Task: estimate the r²SCAN result for an O atom (bonded to 2 In and 1 Zn at 1.92 to 2.09 Å) in a-InGaZnO4 at a low density of 5.24 g/cm³ (defect-free, quenched sample 2) (remark: such values missed their lab check; a learned potential made the glass).
Answer: quadrupole coupling C_Q of ¹⁷O 5.29 MHz and field-gradient asymmetry η 0.67